Calculated properties

Task: estimate the r2SCAN+rVV10 result for monoclinic NaPb2SbTe4 (space group Cm).
Answer: enthalpy of formation -0.50 eV per atom

Task: estimate the r2SCAN result for monoclinic Cs10Zr5AsF27 (space group Cm).
Answer: enthalpy of formation -3.50 eV per atom

Task: estimate the rev-vdW-DF2 result for monoclinic SnCl2F2 (tin dichloride difluoride) (space group P2/c).
Answer: enthalpy of formation -1.77 eV per atom

Q: What does r2SCAN+rVV10 give for trigonal Ca2CuBe2As3 (space group P3m1)?
A: The enthalpy of formation is -0.79 eV per atom.

In the lab, BaNH (Fm-3m) shows a formation enthalpy of -225 kJ/mol (298 K).
Task: estimate the r2SCAN result for BaNH (space group I4mm).
Answer: enthalpy of formation -0.74 eV per atom

Task: estimate the r2SCAN result for cubic Cu4Zn3Ga (space group Im-3m).
Answer: enthalpy of formation -0.10 eV per atom

Q: What does rev-vdW-DF2 give for InGaS2 (space group R3m)?
A: The enthalpy of formation is -0.58 eV per atom.

Q: What does r2SCAN+rVV10 give for tetragonal KNa2Ni2N2 (space group P4/mbm)?
A: The enthalpy of formation is -0.20 eV per atom.